Computed values

We ran HSE06 on interstitial Nb in diamond cubic Si [Fd-3m] (in its lowest form at each charge) and found that its change in formation energy at a hydrostatic volume change of -1.5% (charge 0) is 68 meV, its change in formation energy at a hydrostatic volume change of +1.5% (charge 0) is -63 meV, its change in formation energy at -2% biaxial strain in the (001) plane in the most favourable orientation (charge 0) is 97 meV, its change in formation energy at +2% biaxial strain in the (001) plane in the most favourable orientation (charge 0) is -118 meV, its change in formation energy at -1% strain under uniaxial stress along [110] in the most favourable orientation (charge 0) is 18 meV and its change in formation energy at +1% strain under uniaxial stress along [110] in the most favourable orientation (charge 0) is -35 meV. We ran HSE06 on r2SCAN geometries on an O atom (bonded to 1 In, 2 Ga and 1 Zn; 3.11 Å from the defect) at an O vacancy holding one H (charge -1; as H on metal; the missing O was bonded to 2 In and 1 Ga; nearest metals In at 2.0 Å, In at 2.3 Å, Ga at 2.4 Å, Ga at 3.0 Å and Zn at 3.5 Å) in In-Ga-Zn oxide (amorphous, 3:1:2 metal atomic ratio) (remark: such values missed their lab check; a learned potential made the glass; metals trap two of the electrons, and in HSE06 such forms are almost never as stable as charge +1) and found that its quadrupole coupling C_Q of ¹⁷O is -2.75 MHz. We ran r2SCAN+rVV10 on the reaction O-H* + HfCl4 → O-HfCl3* + HCl (first ligand exchange) on α-cristobalite SiO2(101) with 2.4 OSiMe3 and 2.4 OH per nm² (1.63 nm² surface cell) and found that its length of the new Hf-O bond in the product is 1.91 Å. When the etch step *NbOCl + *Cl → NbOCl2(g) (the Nb is an adatom, and takes Cl from the terrace) on Nb(110) with 3.3×10¹⁴ Cl/cm² on its terrace (1.23 nm² surface cell) is calculated with RPBE//r2SCAN+rVV10 (remark: not checked against measurements; the open-shell product is less sure), the reaction energy (to the separated products) is 3.40 eV, the desorption energy of the gaseous product is 2.88 eV and the desorption energy of the gaseous product (from its lowest adsorbed form found) is 3.05 eV. When a layer of SiH adsorbed on the silicon/titanium-terminated (131) face of TiSi2 in the C54 structure (indexed with a < b < c) (surface cell area 1.11 nm²) is calculated with rev-vdW-DF2 (remark: not checked against measurements), the mean formation energy per adsorbate (0.9 per nm², against SiH4(g) and H2(g)) is -1.02 eV, the mean formation energy per adsorbate (2.7 per nm², against SiH4(g) and H2(g)) is -0.94 eV, the mean formation energy per adsorbate (5.4 per nm², against SiH4(g) and H2(g)) is -0.73 eV, the mean formation energy per adsorbate (8.1 per nm², against SiH4(g) and H2(g)) is -0.62 eV, the mean formation energy per adsorbate (13.6 per nm², against SiH4(g) and H2(g)) is -0.34 eV and the mean formation energy per adsorbate (16.3 per nm², against SiH4(g) and H2(g)) is -0.12 eV. We ran r2SCAN-D4//ωB97X-D3(BJ) on gaseous MgH(NMe2) (name: (dimethylamido)hydridomagnesium) (remark: not checked against measurements) and found that its vertical ionization energy is 7.34 eV, its adiabatic ionization energy is 7.09 eV, its adiabatic electron affinity is 0.46 eV and its anion vertical detachment energy is 0.97 eV. When Pb(Ga) in hexagonal GaN (defect charge of +1) is calculated with r²SCAN, the distance from Pb to N (the 3 nearest N) is 2.13 Å, the stretching force constant between Pb and N (the 3 nearest N) is 11.1 eV/Å², the distance from Pb to N (the 4th nearest N) is 2.14 Å and the stretching force constant between Pb and N (the 4th nearest N) is 10.4 eV/Å². We ran HSE06 ΔSCF on r2SCAN+rVV10 geometries on a Cl atom (in C3H7Cl2Si; bonded to Si, and to Zr of the surface; Cl-Si 2.25 Å, Cl-surface Zr 2.73 Å) of reacted Si(nPr)Cl3 (split into C3H7Cl2Si (on O and Zr) and Cl (on Zr)) on hydroxylated m-ZrO2(-111) at a bridging OH coverage of 4.5 nm⁻² (coverage 0.75 × 10¹⁴ cm⁻²) (remark: not checked against measurements; other products may be lower) and found that its core-level Cl 2p3/2 binding-energy shift (relative to Cl bonded to Si in gaseous Si(nPr)Cl3) is -2.24 eV.